optB88-vdW//rev-vdW-DF2 predicts that CoCp2 adsorbed on Co/Si-terminated CoSi(100) precovered with 3.8 I per nm² (supercell area of 1.56 nm²) (remark: the same calculation in rev-vdW-DF2 missed its lab check on clean surfaces; the search may have missed a lower arrangement of the layer) has an adsorption energy ΔE_ads (exothermic negative) of -2.33 eV and an adsorption energy relative to that on the clean surface (positive = destabilized) of -0.92 eV.
RPBE-D3//r2SCAN+rVV10 predicts that HBr/F-covered AlN(0001), 3 F per 4 top Al (adsorbed without dissociation, 1.00/nm²) (remark: not checked against measurements; the slab has an unscreened polarization field; at best metastable, as a reacted form is lower in r2SCAN+rVV10; a bond of the surface opens) has an adsorbate binding energy Eb (more negative = stronger binding) of -1.03 eV.